Al2Hg5I2Cl6 (space group #2) by HSE06 hybrid DFT -> calculated band gap 1.66 eV
NiMgK2F6 (space group #123) by r²SCAN+U -> magnetic moment per atom 0.00 μB/atom